First-principles data

Crystal & Space group & Case & Functional & G₀W₀(HSE06) fundamental gap [eV] & Smallest same-spin direct gap from G0W0 on top of HSE06 [eV] & Exchange splitting of the conduction band minimum from G0W0 on top of HSE06 [eV] & Exchange splitting of the valence band maximum from G0W0 on top of HSE06 [eV] \\
\hline
Na2MnGeO4 & Pc & start: HSE06 & G0W0@HSE06 & 4.86 & 4.86 & 0.00 & 0.00 \\
SnVO4 & Cmmm & start: HSE06 & G0W0@HSE06 & 2.93 & 3.05 & 0.54 & 0.88 \\